formula & space group & system & method & remark & result \\
\hline
InGaZnO4 & P2/m & Mn on Ga's site, with its cations ordered, net spin 2 μB at charge +2 and 3 μB at charge +1 & HISS & such values missed their lab check & effective harmonic phonon energy of the q = +2 potential energy curve in the +2/+1 configuration coordinate diagram 39 meV; lattice relaxation energy in charge state +1, starting from the relaxed structure of charge state +2 1.47 eV; Huang–Rhys factor in charge state +1, starting from the geometry of charge state +2 34; effective harmonic phonon energy of the q = +1 potential energy curve in the +2/+1 configuration coordinate diagram 40 meV; photoluminescence linewidth at 0 K for recombination of a conduction-band electron with the defect in charge state +2 0.64 eV \\
monoclinic HfO2 & P21/c & Mg on Hf's site, net spin 1 μB at charge -1 and 0 μB at charge -2 & DD-r2SCAN & one charge is never the lowest (negative U); such values missed their lab check & effective harmonic phonon energy of the q = -1 potential energy curve in the -1/-2 configuration coordinate diagram 30 meV; lattice relaxation energy in charge state -2, starting from the relaxed structure of charge state -1 1.48 eV; Huang–Rhys factor in charge state -2, starting from the geometry of charge state -1 40; effective harmonic phonon energy of the q = -2 potential energy curve in the -1/-2 configuration coordinate diagram 33 meV; photoluminescence linewidth at 0 K for recombination of a conduction-band electron with the defect in charge state -1 0.57 eV \\